Calculated properties

1. Li and Ti co-doped wurtzite GaN (8.33% and 16.7% of cation sites, respectively), stress-free, one quasi-random Ga36Ti8Li4N48 cell, uniform polarization reversal through the layered hexagonal structure: r²SCAN+rVV10 volume per cation site (at the transition state) 21.99 Å³, c/a ratio (at the transition state) 1.352, calculated band gap (at the transition state) 1.32 eV
2. ZrO₂:(Nb,N) in the polar Pca2₁ phase, 6.25% cation-site Nb and 3.12% anion-site N, stress-free, one quasi-random Zr30Nb2O62N2 cell, lowest unconstrained path found for polarization reversal in 32 formula units: r²SCAN+rVV10 volume per cation site (at the transition state) 33.90 Å³, calculated band gap (at the transition state) 3.62 eV
3. Y-substituted wurtzite ZnO (cation-site fraction 4.17%) with compensating cation vacancies (cation-site fraction 2.08%), stress-free, one quasi-random Zn45Y2O48 cell, uniform polarization reversal through the layered hexagonal structure: r²SCAN+rVV10 (remark: includes an atom's hop to another site) volume per cation site (at the transition state) 22.57 Å³, c/a ratio (at the transition state) 1.289, calculated band gap (at the transition state) 1.47 eV
4. polar o-ZrO₂ with 12.5% of the cations replaced by Ce, (001) film at +2% biaxial strain, one quasi-random Zr28Ce4O64 cell, uniform polarization reversal with the polar and spacer layers swapping roles: r²SCAN+rVV10 volume per cation site (at the transition state) 36.03 Å³, calculated band gap (at the transition state) 2.33 eV
5. zinc blende GaN co-doped with 12.5% Li and 12.5% P on the cation sites, stress-free, one quasi-random Ga36Li6P6N48 cell: r²SCAN+rVV10 volume per cation site 21.79 Å³
6. Zn and Sn co-doped wurtzite GaN (8.33% and 8.33% of cation sites, respectively), stress-free, one quasi-random Ga40Zn4Sn4N48 cell, uniform polarization reversal through the layered hexagonal structure: r²SCAN+rVV10 volume per cation site (at the transition state) 22.87 Å³, c/a ratio (at the transition state) 1.425, calculated band gap (at the transition state) 1.33 eV
7. polar Pca2₁ Hf₀.₅Zr₀.₅O₂ with cation-site fractions of 6.25% La and 3.12% W, stress-free, one quasi-random Zr15Hf14La2WO64 cell, uniform polarization reversal through the tetragonal structure: r²SCAN+rVV10 volume per cation site (at the transition state) 34.40 Å³, calculated band gap (at the transition state) 3.36 eV
8. zinc blende ZnS with Cd on 16.7% of the cation sites, stress-free, one quasi-random Zn40Cd8S48 cell: r²SCAN+rVV10 volume per cation site 40.39 Å³
9. Mg and Sn co-doped wurtzite GaN (12.5% and 12.5% of cation sites, respectively), stress-free, one quasi-random Ga36Mg6Sn6N48 cell, uniform polarization reversal through the layered hexagonal structure: r²SCAN+rVV10 volume per cation site (at the transition state) 23.11 Å³, c/a ratio (at the transition state) 1.381, calculated band gap (at the transition state) 1.11 eV
10. wurtzite Al0.75Sc0.25N with Mg on 2.08% of the cation sites and Hf on 2.08% of the cation sites, stress-free, one quasi-random Al34Sc12HfMgN48 cell, lowest unconstrained path found for polarization reversal in 48 formula units: r²SCAN+rVV10 volume per cation site (at the transition state) 22.95 Å³, c/a ratio (at the transition state) 1.533, calculated band gap (at the transition state) 3.23 eV
11. AlN with dual cation substitution by Ca (8.33%) and Ti (8.33%) in the layered-hexagonal (h-BN-type) phase, layers held planar, clamped to the wurtzite phase's (0001) plane at +1% biaxial strain, one quasi-random Al40Ca4Ti4N48 cell: r²SCAN+rVV10 volume per cation site 19.75 Å³, c/a ratio 1.377, mean in-plane stress (positive if tensile) -23.3 GPa
12. monoclinic (P21/c) Hf0.5Zr0.5O2 with Ti on 12.5% of the cation sites, clamped to the polar phase's (111) plane at +2% biaxial strain, in its own lowest orientation, one quasi-random Hf14Zr14Ti4O64 cell: r²SCAN+rVV10 volume per cation site 32.93 Å³, mean in-plane stress (positive if tensile) -2.0 GPa
13. zinc blende AlN co-doped with 16.7% Be and 16.7% Ti on the cation sites, stress-free, one quasi-random Al32Be8Ti8N48 cell: r²SCAN+rVV10 volume per cation site 20.54 Å³
14. polar orthorhombic (Pca21) ZrO2 with Ge on 6.25% of the cation sites and Ti on 6.25% of the cation sites, stress-free, one quasi-random Zr28Ge2Ti2O64 cell, uniform polarization reversal with oxygen crossing the cation planes, through Pbcm: r²SCAN+rVV10 (remark: the polar phase is strongly distorted) volume per cation site (at the transition state) 32.41 Å³, calculated band gap (at the transition state) 3.52 eV
15. nonpolar orthorhombic HfO₂ (space group Pbcn) with La substituting 6.25% of the cations, 1.56% of the O sites vacant for charge compensation and a further 3.12% of the O sites vacant without compensation, stress-free, one quasi-random Hf30La2O61 cell: r²SCAN+rVV10 (remark: an electronic state is unsure) volume per cation site 36.59 Å³
16. polar Pca2₁ HfO₂ with cation-site fractions of 6.25% Al and 3.12% W, stress-free, one quasi-random Hf29Al2WO64 cell: r²SCAN+rVV10 volume per cation site 32.78 Å³, mean polar displacement of the anions from their fluorite sites 0.254 Å
17. wurtzite GaN with Ca on 16.7% of the cation sites and Zr on 16.7% of the cation sites, (0001) film at -2% biaxial strain, one quasi-random Ga32Ca8Zr8N48 cell, lowest unconstrained path found for polarization reversal in 48 formula units: r²SCAN+rVV10 volume per cation site (at the transition state) 25.77 Å³, c/a ratio (at the transition state) 1.674, calculated band gap (at the transition state) 1.81 eV
18. polar orthorhombic (Pca21) Hf0.5Zr0.5O2 with Al on 6.25% of the cation sites and Cl on 3.12% of the anion sites, stress-free, one quasi-random Hf15Zr15Al2O62Cl2 cell, uniform polarization reversal with the polar and spacer layers swapping roles: r²SCAN+rVV10 volume per cation site (at the transition state) 34.18 Å³, calculated band gap (at the transition state) 4.42 eV
19. polar Pca2₁ Hf₀.₅Zr₀.₅O₂ with cation-site fractions of 3.12% Ga and 3.12% P, stress-free, one quasi-random Hf15Zr15GaPO64 cell, lowest unconstrained path found for polarization reversal in 32 formula units: r²SCAN+rVV10 volume per cation site (at the transition state) 33.45 Å³, calculated band gap (at the transition state) 4.29 eV
20. GaN with dual cation substitution by Mg (16.7%) and Ta (8.33%) in the layered-hexagonal (h-BN-type) phase, layers held planar, stress-free, one quasi-random Ga36Mg8Ta4N48 cell: r²SCAN+rVV10 volume per cation site 22.53 Å³, c/a ratio 1.341
21. polar orthorhombic (Pca21) ZrO₂ with N on 1.56% of the anion sites and H on 1.56% of the anion sites, stress-free, Zr32O62NH cell, lowest unconstrained path found for polarization reversal in 32 formula units: r²SCAN+rVV10 volume per cation site (at the transition state) 33.97 Å³, calculated band gap (at the transition state) 4.19 eV
22. layered hexagonal (held flat) AlN with Zn on 4.17% of the cation sites and Sn on 4.17% of the cation sites, stress-free, one quasi-random Al44Zn2Sn2N48 cell: r²SCAN+rVV10 volume per cation site 19.93 Å³, c/a ratio 1.271
23. magnesium and tantalum co-doped o-HfO₂ (Pbcn), dopant contents 3.12% Mg and 6.25% Ta of cation sites, stress-free, one quasi-random Hf29Ta2MgO64 cell: r²SCAN+rVV10 volume per cation site 36.18 Å³
24. polar orthorhombic Hf₀.₅Zr₀.₅O₂ (space group 29) with cation-site Sr at 3.12% and compensating O vacancies on 1.56% of the O sublattice, (111) film at +2% biaxial strain, one quasi-random Zr16Hf15SrO63 cell, uniform polarization reversal through the tetragonal structure: r²SCAN+rVV10 (remark: the tetragonal structure is no minimum here, so the path may pass by others) volume per cation site (at the transition state) 34.17 Å³, calculated band gap (at the transition state) 4.36 eV